Simulation summary

[r²SCAN] HfMnAl in Amm2, no. 38: largest atomic moment = 3.19 μB, magnetisation = 0.24 T, size of the spin polarisation at Fermi level = 2 %, lead of parallel spins over the best other order = -17 meV per magnetic atom